DFT results

When barium cadmium phosphide (BaCd₂P₂) (#164) is calculated with r²SCAN, of the electrons alone, at long wavelengths, the n_max − n_min is 0.144 and the refractive index is 3.184.